Calculated properties

| formula | space group | system | functional | remark | result |
|---|---|---|---|---|---|
| Cu | Fm-3m | (111) cleavage through a layer of substitutional Bi on Cu sites, Bi coverage 9.04 atoms nm⁻² or 1 per 2 primitive 1×1 cells, no net cell charge, cleavage through a 2.06 Å interlayer gap | PBEsol on rescaled r2SCAN geometries | not checked against measurements; the guests by themselves already part the crystal | change in unrelaxed cleavage energy per Bi atom with respect to the pristine crystal -1.49 eV; ideal cleavage strength (rigid separation, estimated at the opening where the r2SCAN stress peaks) 7.62 GPa; relative change in cohesive strength vs. the pure crystal (estimated at the r2SCAN peak-stress separation) -67.7 % |
| hexagonal La2O3 | - | Cr-for-La substitution (Cr_La), overall spin moment 4 μB when the defect charge is -1, 5 μB when it is -2, metastable arrangement when it is -1 | r2SCAN meta-GGA | one charge is never the lowest (negative U); the spin is unsure; the host also self-traps holes; such barriers missed their lab check, and real ones can be far lower | hole capture barrier from Marcus theory (initial charge state -2) 1.96 eV |